- Sc2Nb3Ge3 (Amm2, #38): r²SCAN single-crystal elastic constant C11 292 GPa, single-crystal elastic constant C12 51.9 GPa, single-crystal elastic constant C13 60.6 GPa, single-crystal elastic constant C22 261 GPa, single-crystal elastic constant C23 102 GPa, single-crystal elastic constant C33 279 GPa